DFT results

formula & space group & case & functional & remark & E$_{vac}$ − E$_F$ [eV] \\
\hline
hexagonal Ti$_3$Mo$_3$Ge$_2$Si & P-62m & (10-10) face, t$_{film}$ = 18.1 Å & r2SCAN & - & 4.2 \\
hexagonal Y$_3$PdAl$_5$ & P-62m & (10-10) face, t$_{film}$ = 18.1 Å & r2SCAN & - & 3.4 \\
Hf$_6$AgSb$_2$ & - & slab model of the (10-10) surface, ≈13-Å-thick layer with the outermost Hf substituted by Sc, indices in the ordered crystal's lattice basis & r2SCAN & - & 3.7 \\
Sc5GeS4 & I4/m & (110) surface, 11.7 Å film & HSE06 & - & 2.5 \\
rhombohedral Ti$_2$NAs & R3m & (11-20) face, t$_{film}$ = 7.8 Å & r2SCAN+D3(BJ) & - & 4.2 \\
hexagonal Sc$_6$PtSe$_2$ & P-62m & (10-10) face, t$_{film}$ = 6.5 Å & MS-B86bl & - & 3.0 \\
RuPt & P-6m2 & (11-20) surface, 5.5 Å film & r2SCAN & - & 4.9 \\
La2GaAl2Ge & P-6m2 & (11-20) surface, 6.5 Å film & r2SCAN+SOC & - & 3.7 \\
orthorhombic HfW$_2$TiO$_8$ & Imm2 & (010) face, t$_{film}$ = 10.2 Å & HSE06 & - & 4.0 \\
rhombohedral CrIr$_2$Pd & R-3m & (10-10) face, t$_{film}$ = 7.7 Å & r2SCAN & - & 4.9 \\
orthorhombic TiMn$_2$Pt$_3$ & Cmmm & (010) face, t$_{film}$ = 5.9 Å & PBEsol & not the ground state & 4.7 \\
tetragonal Fe$_2$PtNi & I4/mmm & (100) face, t$_{film}$ = 7.3 Å & PBEsol & - & 4.9 \\
cubic TiMnIrSn & F-43m & (110) face, t$_{film}$ = 4.4 Å & r2SCAN+rVV10 & doubtful & 4.4 \\
orthorhombic PtGe & - & (110) face, t$_{film}$ = 6.2 Å & PBEsol & - & 4.8 \\
tetragonal Co$_2$PdNi & I-4m2 & (100) face, t$_{film}$ = 3.6 Å & HSE06 & doubtful: the cells may be in different spin or electronic states, so their differences needn't come from the stated change & 4.5 \\
tetragonal MgYGe & I4/mmm & (001) face, t$_{film}$ = 7.6 Å & PBEsol & - & 2.9 \\
MgPtIn & - & (100) film, about 14 Å thick, with Al for the outermost In & BEEF-vdW & - & 4.0 \\
tetragonal MnPt$_2$Al & P4/mmm & (110) face, t$_{film}$ = 16.1 Å & PBEsol & not the ground state & 4.8 \\
VSe$_2$ & - & substitutional I on the Se site (I$_\text{Se}$) in a sheet, x_I = 12.5% & HLE16 & doubtful & 6.4 \\
EuPd$_3$ & - & slab model of the (111) surface, film thickness ~7 Å & HSE06 & - & 3.6 \\
tetragonal Co$_2$Pt$_3$Cu & P4/mmm & (101) face, t$_{film}$ = 7.8 Å & AM05 & - & 4.7 \\
Pt$_3$Ni & - & slab model of the (100) surface, film thickness ~8 Å & r2SCAN & doubtful & 5.5 \\
Rh3Cu & P-6m2 & (11-20) surface, 6.7 Å film & HSE12 & - & 4.7 \\
monoclinic In$_3$SnBi & C2/m & (100) face, t$_{film}$ = 11.4 Å & HSE12s+SOC & - & 4.0 \\
tetragonal SrMgPd$_2$Ga & I-4m2 & (100) face, t$_{film}$ = 6.3 Å & PBEsol & - & 3.7 \\
tetragonal Ag$_2$Cu$_3$ & P4/mmm & (100) face, t$_{film}$ = 9.7 Å & HISS & - & 4.2 \\
BaAg2BiAs & P4/nmm & (100) surface, 4.7 Å film & PBEsol & - & 3.4 \\
TiRh$_8$ & - & slab model of the (110) surface, ≈11-Å-thick layer, film plane {100} in the underlying cubic frame, outermost Rh exchanged for Ru & HISS & - & 4.6 \\
trigonal Ba$_2$Ag$_6$In & P-3m1 & (10-10) face, t$_{film}$ = 10.9 Å & r2SCAN & - & 2.3 \\
WRh3Al2 & - & (101) film, about 11 Å thick ({301} on the underlying tetragonal axes), with Co for the outermost Al & PBEsol & - & 4.4 \\
cubic TiMnRuAl & F-43m & (110) face, t$_{film}$ = 4.2 Å & WC & doubtful & 4.2 \\
monoclinic Zr$_2$TaTe$_6$ & C2/m & 2D sheet, 1L & MS1 & - & 4.7 \\